binary-encounter-Bethe (BEB) theory on G0W0 levels//ωB97X-D3(BJ) gives gaseous ZrCl4(NCMe) (name: (acetonitrile)tetrachlorozirconium) (remark: not checked against measurements) a peak electron-impact TICS of 24.8 Å² and an electron energy at the ionization cross section maximum of 70 eV.
r²SCAN predicts that Si substituting for Ti at the Σ5 (210)[001] symmetric tilt grain boundary in rock-salt TiN (one solute atom per 0.80 nm²) (remark: not checked against measurements) has a solute-induced change in the work of separation per solute atom in the Rice-Wang model, lowest-energy site on either fracture surface (negative = embrittling) of -0.68 eV, a work of separation with solute minus that without, per area (solute at the most stable site of either fracture surface) of -0.14 J m⁻² and an E_seg^FS (substitutional in bulk TiN → lowest-energy site on either fracture surface, negative = bound) of -1.61 eV.
DD-PBE0 on HSE06 geometries predicts that Re(Zn) in B4 ZnO (charge +2, spin 3/2, about Cs symmetry, nucleus: Zn with 4 O at 1.90 to 2.15 Å, 3.02 Å from the atom with the most spin) (remark: the isotropic part lacks core polarization) has an isotropic part of the zinc-67 hyperfine coupling of 6.56 MHz and a ⁶⁷Zn anisotropic hyperfine constant b (A∥ = a + 2b) of 0.17 MHz.
PBEsol on r2SCAN geometries predicts that In(N) in ZrN (space group Fm3̄m) (remark: not checked against measurements) has a dissolution energy of In with bulk In and N₂ as reference states of 10.27 eV.
LC-ωPBE-D3(BJ)/SMD//B3LYP-D4 with no outer waters gives the aqueous conversion of [Cu(C5HF6O2)(H2O)4]⁺ (octahedral, doublet, ligand bound by 2 carbonyl O) to [Cu(C5HF6O2)(H2O)3]⁺ (square pyramidal, doublet, ligand bound by 2 carbonyl O) (balanced by liquid water; ligand, in any protonation state: hexafluoroacetylacetonate) (remark: not checked against measurements) a ΔG⦵ at 25 °C of -1.6 kJ/mol.
GGA-PBEsol predicts that the band of the antisymmetric Ga-C stretch of CH3 bonded to Ga (one mode per cell) at the reacting site before the step O-GaMe2* + H2O → O-GaMe(OH)* + CH4 (earlier: GaMe3 binds at O-H and loses Me as CH4) on a-InGaZnO₄ terminated by OH at an areal density of 6.9 nm⁻² (in-plane cell area of 1.2 nm²) (remark: not checked against measurements; one small patch, and a learned potential made the glass; noisy force constants; rough, from few k-points) has an IR band intensity per simulation cell (sum over both field directions parallel to the surface) of 39 km/mol.
r2SCAN+rVV10//rev-vdW-DF2 gives the reaction Si2H6* → SiH3SiH2* + H* on Ni/Si-terminated NiSi(111) precovered with 1.9 (EtCp) per nm² (1.54 nm² cell) (remark: the same calculation in rev-vdW-DF2 missed its lab check on clean surfaces' barriers; the top lies below the separated reactants or products) an energy barrier for the surface reaction from the adsorbed initial state of -0.07 eV and an Ea of the reverse step, with the products adsorbed apart as the reference of 1.41 eV.
HSE gives the (La(Hf)–F(O)) defect complex in ZrHfO₄ (space group Pc) (polar orthorhombic phase, Hf and Zr in alternate (001) planes, charge -1, spin 1/2, on the O site with 1 Hf and 2 Zr at a mean 2.11 Å, about C1 symmetry, nucleus: Zr with 7 O at 2.07 to 2.21 Å, 3.31 Å from the atom with the most spin) (remark: hardly checked against measurements for such a metal; much of the isotropic part may be the PAW potential's error; the isotropic part is numerically unsure by about 3 MHz; the orbital term is left out, and may be large; the isotropic part lacks core polarization) a ⁹¹Zr principal hyperfine coupling constant of smallest magnitude of 9.90 MHz, a ⁹¹Zr hyperfine interaction tensor eigenvalue of second-largest magnitude of 17.7 MHz and a largest-magnitude principal value of the ⁹¹Zr hyperfine tensor of 21.0 MHz.
r²SCAN predicts that a Si vacancy near the SiO₂ interface with fully relaxed (001)-oriented Si₀.₇₅Ge₀.₂₅ (d = 3.8 Å from interface 1 into Si₀.₇₅Ge₀.₂₅, Ge_1Si_3 coordination, Fermi level at the Si₀.₇₅Ge₀.₂₅ valence-band maximum, Si reference) (remark: one site in one model; includes a wider rearrangement of the stack; the carrier is trapped on other atoms nearby; its rebonding leaves an atom further out short of a bond; the defect moves or rebonds away from this site; not checked against measurements) has a formation energy (q = -2) of 3.90 eV.
RPBE ΔSCF on r2SCAN+rVV10 geometries predicts that a Cl atom (in Cl3Ti; bonded to Ti; one of 3 alike) of the adsorbed product of the step TiCl4 → TiCl3* + Cl* on clean Au(111) surface (surface coverage 0.86 nm⁻²) (remark: its lab check passed, but had no case like this; the real surface's full reconstruction is left out; the product may have lower forms) has a Cl 2p3/2 core-level binding energy (CLBE, Fermi-level reference, aligned to one measured peak) of 198.24 eV.
ωB97M-V//ωB97X-D3(BJ) gives the gas-phase conversion of BBrI₂ to BI₃ via protonolysis by HI with release of HBr (remark: this method missed its lab check on activation energies) an enthalpy barrier at 298 K with respect to the free reactants on the singlet potential energy surface of 93.3 kJ/mol.
r2SCAN+rVV10//rev-vdW-DF2 predicts that breakdown of HCOOH* into HCO* and OH* on an Mo(110) surface carrying a preadsorbed I layer of 5.3 atoms per nm² (in-plane cell area 1.12 nm²) (remark: not checked against measurements; the layer rearranges into a higher form than its reference, and a lower one may exist) has a ΔrE for separately adsorbed species of -1.35 eV.
ωB97M-V/C-PCM//B3LYP-D4 predicts that the aqueous cleavage of the Si-O bond of Si(NH2)2(OH)-OSiH3 (a cluster model of silicon oxynitride) by water (helped by NH3) (3 further explicit waters, etchant at 1 mol/L, associative path) (remark: this method missed its lab check) has a ΔG(separated reactants → adduct IM3) at 25 °C of 4.7 kJ/mol, a Gibbs energy ΔG of the 2-fold H-transfer transition state TS4 referenced to the separate reactants at 25 °C of 39.6 kJ/mol, a Gibbs free energy change from the separated reactants to the fourth intermediate (an adduct) at 25 °C of 24.6 kJ/mol, a Gibbs energy of the fifth transition state relative to the separated reactants (Si-O forms, 25 °C) of 72.7 kJ/mol, a free energy of intermediate 5 (adduct) at 25 °C with respect to the separated reactants of -5.8 kJ/mol and a Gibbs energy ΔG of transition state 6 (silicon–oxygen bond cleavage) at 25 °C referenced to the reactants at infinite separation of 62.0 kJ/mol.
RPBE on r2SCAN geometries predicts that the recoil ejection of SiF2 from the surface of reconstructed NH₂- and NH-terminated amorphous Si₃N₄ surface with 6.9 HF/nm² added (whole SiF₂ group kicked along the outward surface normal, 2 Si–N bonds to the surface, group's Si atom 3.41 Å below the topmost atom, 1.16 nm² cell, 0 K) (remark: not checked against measurements; a learned potential made the glass) has a rigid separation energy of neutral SiF₂ from the surface (no atoms relaxed) of 7.20 eV.
HSEsol predicts that the (Ti(Hf)–Al(Si)) defect complex in HfSiO₄ (space group I4₁/amd) (minimum-energy configuration at every charge state) (remark: the supercell may bias an open shell's anisotropy; not checked against measurements) has a slope of the defect formation energy versus biaxial strain in the (001) plane (tensile positive) for charge state 0 of 111 meV/%, a strain sensitivity of the defect formation energy under [100] uniaxial tensile stress, signed minimum over orientations (q = 0) of 22 meV/% and a dE_f/dε for uniaxial stress ∥ [100] (ε > 0 in tension, q = 0, max. over orientations) of 83 meV/%.
rev-vdW-DF2 gives an ordered monolayer of the carboxylic acid C5H10O2 (R-COOH → RCOO* + H*, R = butyl, H* on a surface anion) on bare tetragonal SrTiO3(001), TiO2-ended (4.95 molecules/nm², 3 per cell) (remark: this kind of calculation missed its lab check; such changes were mostly too negative) a work function shift ΔΦ on coating (vacuum-level step, excluding band bending) of -0.71 eV.